Fe4CoPt2Ni (space group Amm2)
functional: EAM (force field)
mean atomic volume: 11.7 Å3/atom

Ni3Cu3Sn2 (space group Pm)
functional: MACE-MPA-0 (machine-learned potential)
mean atomic volume: 13.6 Å3/atom

Ge2Sc2Se5 (space group P-3m1)
functional: r2SCAN+rVV10
mean atomic volume: 23.4 Å3/atom

Sr2SnTiO6 (space group I4/m)
functional: r²SCAN
mean atomic volume: 12.6 Å3/atom